1. InGaZnO₄ (amorphous, quench rate = 270 K/ps), In atom (bonded to 6 O; 3.16 Å from the defect) at an O vacancy holding two H (charge 0; as two H on metals; the missing O was bonded to 1 In, 1 Ga and 2 Zn; nearest metals Ga at 1.9 Å, Zn at 2.1 Å, Zn at 3.1 Å, In at 3.3 Å and In at 3.4 Å): r²SCAN (remark: such values missed their lab check, which had only other elements; a learned potential made the glass; includes a lasting rearrangement of the glass) ¹¹⁵In quadrupolar coupling constant C_Q -162 MHz, electric field gradient asymmetry parameter 0.83